[r2SCAN+rVV10] P21/c monoclinic phase of Hf0.5Zr0.5O2 with Ca dopants at 6.25% of cation sites and charge-neutralizing O vacancies at 3.12% of sites, epitaxially strained to the (001) plane of the polar phase at +2% biaxial strain, in its own lowest-energy orientation, single Hf15Zr15Ca2O62 SQS: mean Bader net atomic charge on calcium = 1.57 e, mean Bader net atomic charge on oxygen = -1.35 e